Simulation summary

The (010) facet of Pb₃SSe₂ (P2₁/m, No. 11) (thickness t = 4.3 Å) was studied in r2SCAN meta-GGA, where its valence band maximum below the vacuum level equals 4.93 eV. Within DFT (PBEsol), a selenium dopant on an antimony site in a sheet of GeSbTe₃ (substitution level 1/8) is found to have a substitutional energy of 0.68 eV. A neutral zinc-on-silver antisite (site 4 of 4) in Ag₉Zn₂Ga (P4/mmm, No. 123) (24-atom supercell) was studied in BEEF-vdW, where its N(E) within ~0.4 eV of EF equals 0.285 states/eV per atom. The (001) facet of Co₈In (I4/mmm, No. 139) (thickness t = 5.3 Å) was studied in HSE06 hybrid DFT (remark: doubtful: the cells may be in different spin or electronic states, so their differences needn't come from the stated change), where its N(E) within ~0.2 eV of EF equals 0.134 states/eV per atom, its spin polarization around the Fermi energy equals 66.91 % and its maximum local spin moment equals 2.265 μB.